With rev-vdW-DF2, we obtain for IrCp(CO)2 adsorbed on Ir(211) precovered with 7.7 NH per nm² (1.82 nm² cell) a minimum Ir(ads)-Ir(surf) bond distance of 2.73 Å, a shortest C–Ir bond length between adsorbate and surface of 2.02 Å, a maximum Ir-C bond length within the adsorbate of 2.19 Å, a d_max(C-C) within the adsorbate of 1.50 Å and a maximum C-O bond length within the adsorbate of 1.20 Å.